First-principles data

Within r2SCAN meta-GGA, Ni5Ir2Zn (Fmm2) is found to have a compression modulus of 229 GPa. Within r²SCAN+rVV10, C7H8O2S2 (P21/c) is found to have a formation energy relative to the convex hull of 240 meV atom⁻¹, a cohesive energy of the solid of 4.61 eV per atom and a mass per unit volume of 1.69 g/cm3.